tetragonal Cd3SiO5 (#129), -0.5% biaxial strain in the (001) plane by MACE-MPA-0+D3(BJ) (machine-learned potential) => energy relative to the unstrained cell 0.259 meV/atom, mean in-plane stress, positive in tension -0.635 GPa
BaSrHf2O6 (P4/mmm), -1% uniaxial strain along [001] by GGA-PBE => energy relative to the unstrained cell 1.487 meV/atom, uniaxial stress, positive in tension -3.137 GPa